freestanding HfO2 membrane with (001) faces and 2 cation layers, derived from the tetragonal P42/nmc polymorph, indexed on a 3.6 × 3.6 × 5.2 Å cell, with 2 H2O taken up on each face per 25 Å² cell by one-shot HSE06 on r2SCAN+rVV10 orbitals and geometries (remark: the same calculation in r2SCAN+rVV10 missed its lab check; it may have no barrier to the lower form; the bare film was held to its symmetry; only metastable) -> mean H2O uptake energy per molecule, relative to the adsorbate-free film (negative if downhill) -0.852 eV
a free-standing (100) film of 6 cation layers cut from antipolar orthorhombic (Pbca) ZrO2, indexed on a 10.1 × 5.3 × 5.1 Å cell, with 2 × (O replaced by NH) on each face per 27 Å² cell by r2SCAN+rVV10 (remark: not checked against measurements; the bare film is only metastable) -> reaction energy relative to the bare film per O replaced by NH, with NH3 consumed and H2O released (negative if favorable) 0.923 eV